First-principles data

With r2SCAN, of the electrons alone, at long wavelengths, we obtain for GdFeO3-type NaPaO3 a n of 2.042 and a birefringence δ of 0.015.
With r2SCAN, of the electrons alone, at long wavelengths, we obtain for NaAsF6 [Cm, no. 8] a n of 1.315 and a birefringence δ of 0.011.
With r2SCAN, of the electrons alone, at long wavelengths, we obtain for SrCaZr2O6 [P42mc] a n of 2.061 and a birefringence δ of 0.011.
Calculations on Cu3VSe4 [Pmn21] with r2SCAN, of the electrons alone, at long wavelengths yield a n of 3.192 and a birefringence δ of 0.485.
Calculations on Pb2Bi2HgSe5 [R-3m, no. 166] with r2SCAN, of the electrons alone, at long wavelengths yield a n of 3.902 and a birefringence δ of 0.422.
With r2SCAN, of the electrons alone, at long wavelengths, we obtain for LiBaSb [P6_3/mmc, no. 194] a n of 2.911 and a birefringence δ of 0.156.
Calculations on K2TiO3 [Cmcm, no. 63] with r2SCAN, of the electrons alone yield a n of 1.773 and a birefringence δ of 0.188.
With r2SCAN, of the electrons alone, we obtain for RbLiHfTe3 [P2_1/m, no. 11] a n of 2.621 and a birefringence δ of 0.859.
Calculations on Zr2TiGeO8 [Cmmm, no. 65] with r2SCAN, of the electrons alone, at long wavelengths yield a n of 2.275 and a birefringence δ of 0.159.
With r2SCAN, of the electrons alone, at long wavelengths, we obtain for Mg2TaN3 [Immm] a n of 2.908 and a birefringence δ of 0.626.
Calculations on V2O5 [P1, no. 1] with r2SCAN, of the electrons alone, at long wavelengths yield a n of 2.381 and a birefringence δ of 0.452. In experiments on V2O5 (Pmmn), the refractive index is 2.42.
With r2SCAN, of the electrons alone, we obtain for NaAgSc2S4 [C2/m, no. 12] a n of 2.580 and a birefringence δ of 0.226.
With r2SCAN, of the electrons alone, at long wavelengths, we obtain for RbBiF6 [P42/m] a n of 1.435 and a birefringence δ of 0.000.
Calculations on KNa2GaO3 [Pnma] with r2SCAN, of the electrons alone, at long wavelengths yield a n of 1.680 and a birefringence δ of 0.023.
With r2SCAN, of the electrons alone, we obtain for NbO2F [P4/mmm] a n of 2.224 and a birefringence δ of 0.791.
Calculations on spinel MgSc2S4 with r2SCAN, of the electrons alone yield a n of 2.397 and a birefringence δ of 0.000.
Calculations on Hg2WTe2O8 [P-1, no. 2] with r2SCAN, of the electrons alone, at long wavelengths yield a n of 2.043 and a birefringence δ of 0.425.
With r2SCAN, of the electrons alone, we obtain for Li2PoO3 [C2/m, no. 12] a n of 2.197 and a birefringence δ of 0.364.
With r2SCAN, of the electrons alone, at long wavelengths, we obtain for La2AlO3N [I4mm, no. 107] a n of 2.328 and a birefringence δ of 0.008.
Calculations on KCuZrSe3 [Cmcm] with r2SCAN, of the electrons alone yield a n of 2.958.
Calculations on Nb3O7Cl [Pnma, no. 62] with r2SCAN, of the electrons alone, at long wavelengths yield a n of 2.254 and a birefringence δ of 0.182.
With r2SCAN, of the electrons alone, at long wavelengths, we obtain for VReO6 [I4, no. 79] a n of 2.872 and a birefringence δ of 1.242.
Calculations on double perovskite Ba2YSbO6 with r2SCAN, of the electrons alone, at long wavelengths yield a n of 1.990 and a birefringence δ of 0.000.
With r2SCAN, of the electrons alone, at long wavelengths, we obtain for RhSbAs [P2_1/c, no. 14] a n of 5.094 and a birefringence δ of 0.551.